Simulation summary

BaWO4 (space group C2/c), Ni incorporated on the W sublattice, site fraction 1/4 by HSE06 hybrid DFT => calculated widest gap near the Fermi level 1.777 eV, calculated gap between filled and empty levels 1.777 eV, net spin moment of the cell 4 μB, largest spin moment on one atom 1.214 μB
RuPt2Au (11-20) (space group R-3m), 4.1 Å slab by r2SCAN meta-GGA => density of states within about 0.2 eV of the Fermi level 1.348 states/eV per atom
CaPtAl (space group Pnma) by WC => density of states within about 0.4 eV of the Fermi level 0.508 states/eV per atom
CsScCdCl6 (11-20) (space group P312), 6.7 Å slab by r2SCAN meta-GGA => ionization energy 7.77 eV
LiNbO3-type MgTiO3 (11-20), 5.1 Å slab by HISS => calculated band gap 5.82 eV; vs experiment: bulk MgTiO3 (geikielite, R-3): band gap = 3.7 eV
ZrPd2Cu, slab cut parallel to the (100) plane, ~8 Å thick ({110} of the parent tetragonal lattice) by DFT-LDA => density of states within about 0.2 eV of the Fermi level 0.897 states/eV per atom
In4BSb5 (space group Cm), Ga incorporated on the In sublattice (site 1 of 2), site fraction 1/12 by v2-sregTM => density of states within about 0.4 eV of the Fermi level 0.066 states/eV per atom
Mg9In2Al (space group P4/mmm), Ca incorporated on the Mg sublattice (site 1 of 4), site fraction 1/36 by HSE06 hybrid DFT => density of states within about 0.4 eV of the Fermi level 0.362 states/eV per atom